Crystal & System & Theory & Remark & Binding energy (positive if bound) relative to interstitial H 4.3 Å into the amorphous SiO2 (Fermi level at mid-gap of amorphous Al2O3) [eV] \\
\hline
an O vacancy with added H near the interface of amorphous Al2O3 on amorphous SiO2 & 1.2 Å into the amorphous Al2O3 from interface 2 & r²SCAN & one site in one model; a lower structure may be missing; not checked against measurements & 1.08 \\